Calculated properties

1. aqueous cleavage of the Si-Si bond of SiH2(NH2)-SiH3 (a cluster model of silicon-rich nitride) by water, microsolvated by 3 additional waters, in pure water, associative channel, not the lowest located: PBE0-D3(BJ)/SMD//B3LYP-D4 (remark: this method missed its lab check) overall free-energy barrier ΔG‡ (25 °C, largest climb from the reactants or any earlier minimum) 74.2 kJ/mol
2. α-Al2O3 in R-3c, C on O's site next to interstitial H, net spin 1 μB at charge +2 and 0 μB at charge +1, in a metastable form at charge +2: hybrid DFT (HSE06) (remark: one charge is never the lowest (negative U); such barriers missed their lab check, and real ones can be far lower) hole capture barrier E$_{b}$ (classical, CCD, initial charge state q = +1) 0.01 eV, non-radiative hole-capture barrier by Marcus theory, starting from charge state +1 0.00 eV
3. SiC in P6$_{3}$mc, #186, wurtzite-type, sheared along [1$\bar{1}$00] on (0001) with the remaining stresses relaxed to zero: DFT-PBEsol true shear stress at a shear strain of 21% 26.4 GPa, true shear stress at a shear strain of 24.5% 29.0 GPa, true shear stress at a shear strain of 28% 30.9 GPa, true shear stress at a shear strain of 31.5% 31.8 GPa, true shear stress at a shear strain of 33.2% 31.6 GPa, true shear stress at a shear strain of 35% 29.2 GPa
4. amorphous SiO$_{2}$ slab bearing 4.1 OH per square nanometer of surface, band of the wag of CH2 bonded to C and N (one mode per cell) at the reacting site after the step (O)2Hf(NEtMe)2* + H2O → (O)2Hf(NEtMe)(OH)* + HNEtMe (earlier: Hf(NEtMe)4 binds at O-H and loses NEtMe as HNEtMe, then the grafted group loses NEtMe as HNEtMe to another O-H), 1.5 nm² supercell: r2SCAN+rVV10 (remark: one small patch, and a learned potential made the glass; the product may have lower forms) relative contribution of the named vibration to the band 69 %
5. an extra Ni atom in amorphous ZrO2, charge 0, mean over cells: r2SCAN+rVV10 on r2SCAN geometries (remark: not checked against measurements; a learned potential made the glass) overall barrier to travel 10 Å from the most stable position 1.84 eV
6. SiMeCl3 adsorbed on bare monoclinic HfO2(-111), coverage 0.76 per nm², reacted: split into SiCH3Cl2 (on Hf and O) and Cl (on Hf), 1 Si-Cl bond opened: r2SCAN+rVV10 (remark: not checked against measurements; other products may be lower) reaction energy for chemisorption from the gas, with reaction at the surface (negative = exothermic) -3.00 eV
7. N(ads) on NbSi$_{2}$(10$\bar{1}$2) (Si termination, Cl precoverage 3.9 nm⁻²), 1.53 nm² surface supercell: rev-vdW-DF2 shortest interfacial N–Si bond, adsorbate N to surface Si 1.73 angstrom, shortest interfacial N–Nb bond, adsorbate N to surface Nb 2.23 angstrom
8. GaN(000$\bar{1}$) with adsorbed H, reaction SiH2(g) + H* → SiH3* (insertion in a surface bond) at a surface N atom, θ_H = 0.75 ML, cell area 1.05 nm²: r2SCAN+rVV10 (remark: a structure isn't fully relaxed) ZPE(TS) − ZPE(separated reactants) -0.04 eV, zero-point vibrational contribution to ΔE$_{ads}$ in the pre-reaction state 0.13 eV, ZPE correction to the reaction energy, separated reactants → product 0.09 eV